We ran hybrid DFT (HSE06) on neutral Sr on the Ba site (14-fold site) in Ba$_2$Sr$_2$Cu (P4/mmm) (vs. pure elements, 30 atoms/cell) (remark: doubtful: it includes the strain energy of another functional's geometry) and found that its E$_{form}$ is -0.01 eV. We ran r2SCAN+SOC on a neutral Mg interstitial in SrMgPt$_2$Si$_2$ (P-3m1) (vs. pure elements, 54 atoms/cell) (remark: doubtful: it includes the strain energy of another functional's geometry) and found that its E$_{form}$ is 2.14 eV. We ran MACE-MPA-0 (machine-learned potential) on a neutral vacancy on the B sublattice (site 6 of 8) in Fe$_5$Co$_3$B$_8$ (Pm) (vs. pure elements, 32 atoms/cell) and found that its E$_{form}$ is 1.02 eV. We ran DFT (LDA) on neutral Ru on the Al site in Hf$_6$RuAl$_2$ (P-62m) (vs. pure elements, 27 atoms/cell) (remark: doubtful: it includes the strain energy of another functional's geometry) and found that its E$_{form}$ is 0.66 eV. We ran DFT-PBEsol on a neutral vacancy on the Rh sublattice (site 1 of 5) in Rh$_{14}$CuAl (P4/mmm) (vs. pure elements, 32 atoms/cell) and found that its E$_{form}$ is 1.94 eV. We ran DFT (r2SCAN) on a neutral Zr vacancy (site 1 of 3) in Zr5Ru6Al (Immm) (24-atom cell, from the pure elements) and found that its E$_{form}$ is 5.01 eV. We ran MS0 on a neutral vacancy on the Ga sublattice in ordered In$_{0.5}$Ga$_{0.5}$As (P-4m2) (vs. pure elements, 32 atoms/cell) (remark: doubtful: it includes the strain energy of another functional's geometry) and found that its E$_{form}$ is 3.45 eV. When a neutral vacancy on the Ga sublattice (9-fold site) in La$_2$AgGa$_2$ (C2/m) (vs. pure elements, 30 atoms/cell) is calculated with SevenNet-0 (machine-learned potential), the E$_{form}$ is 1.58 eV. We ran SevenNet-0 (machine-learned potential) on a neutral S vacancy (site 2 of 3) in a sheet of V2Sn2S3Se5 (36-atom cell, from the pure elements) and found that its E$_{form}$ is 1.11 eV. When a neutral Mg vacancy in Mg2Cr3GaS8 (R-3m) (28-atom cell, from the pure elements) is calculated with SOGGA (remark: not the ground state; doubtful: it includes the strain energy of another functional's geometry), the E$_{form}$ is 3.84 eV. We ran r2SCAN+D3(BJ) on a neutral vacancy on the Ru sublattice in YRuIrSi$_2$ (I-4m2) (vs. pure elements, 25 atoms/cell) and found that its E$_{form}$ is 2.38 eV. When a neutral O interstitial in Ti$_2$FeIr (Fm-3m) (vs. pure elements, 32 atoms/cell) is calculated with DFT-PBEsol, the E$_{form}$ is -2.54 eV. We ran DFT (r2SCAN) on neutral Ni on the Co site (next to 4 Co, 4 Mn and 4 Ni) in Mn$_2$Co$_3$Ni$_3$ (P4mm) (vs. pure elements, 32 atoms/cell) and found that its E$_{form}$ is -0.27 eV. We ran rVV10 on a neutral H interstitial in HfTaSnSe$_6$ (Cm) (vs. pure elements, 27 atoms/cell) and found that its E$_{form}$ is 0.41 eV. When a neutral Cu-on-Pd antisite in Pd4NiCu3 (P4/mmm) (32-atom cell, from the pure elements) is calculated with MACE-MPA-0 (machine-learned potential), the E$_{form}$ is 0.14 eV. When a neutral Ge vacancy in Ba2Al7Ge (P-4m2) (40-atom cell, from the pure elements) is calculated with r2SCAN+SOC, the E$_{form}$ is 1.14 eV.